compound  symmetry  theory  remark  total magnetic moment per atom [μB per atom]
CuSe$_2$Cl$_6$  P$\bar{1}$  r2SCAN+rVV10  -  0.00
CrScO$_3$  C2  DFT-r2SCAN  -  0.00
Co$_3$Zr$_2$Ca$_2$Si$_3$  P4/nmm  DFT-r2SCAN  the magnetic order is undecided  0.00
CsCoO2  C2/c  DFT-r2SCAN  -  0.00
ErPdSb  P63mc  r2SCAN+rVV10  4f moments left out  0.00
CrSO$_4$F  I$\bar{4}$  DFT-r2SCAN  -  0.00
Al$_2$BeS$_4$  Pmn2$_1$  DFT-r2SCAN  -  0.00
PbS  Pm  DFT-PBE  -  0.00
Li4Ir2GaPb  I-42d  DFT-PBE  -  0.00
cubic MnTlCl$_3$  -  PBE+U  -  0.00
InMn$_2$AsTe  I4mm  DFT-r2SCAN  -  0.00
BiLuF$_6$  P312  DFT-HSE06  -  0.00
AuSr$_2$H$_3$  P$\bar{3}$m1  DFT-r2SCAN  -  0.00
FeRb$_3$Se$_2$I$_2$  I$\bar{4}$m2  r2SCAN+rVV10  -  0.00
MgLaKSb$_2$  P3m1  DFT-r2SCAN  -  0.00
MoMnMgO$_4$  Imm2  DFT-r2SCAN  -  0.00
SnNa$_3$RbO$_3$  C2  DFT-r2SCAN  -  0.00
ordered K$_{0.5}$Na$_{0.5}$CdP  Pnnm  DFT-r2SCAN  -  0.00
Mn$_2$OSe  P$\bar{4}$m2  DFT-HSE06  -  0.00
Mo$_2$Cs$_3$F$_9$  R3m  r2SCAN+U  -  0.00
Pt$_2$Li$_2$S$_5$  C2/m  r2SCAN+rVV10  -  0.00
SnGe2N4  Fd-3m  DFT-r2SCAN  -  0.00
InCdRhLi$_2$  R3m  r2SCAN+rVV10  -  0.00
Ni$_4$MnSc  F$\bar{4}$3m  DFT-r2SCAN  -  0.92
Ru$_3$Nd$_2$Si$_3$  P4/nmm  DFT-r2SCAN  4f moments left out  0.00
Co$_3$CeB$_2$  P6/mmm  DFT-r2SCAN  -  0.00
CdAs  P4$_2$/mnm  DFT-r2SCAN  -  0.00
TaOF$_3$  P$\bar{4}$  r2SCAN+rVV10  -  0.00
CuCaN  P4$_2$/mmc  DFT-r2SCAN  -  0.00
Mg$_3$PN  P6$_3$/mmc  r2SCAN+rVV10  -  0.00
Na5Tl3Fe2O10  C2/m  r2SCAN+U  the magnetic order is undecided  0.50
NbMg$_2$YO$_6$  R3  DFT-r2SCAN  -  0.00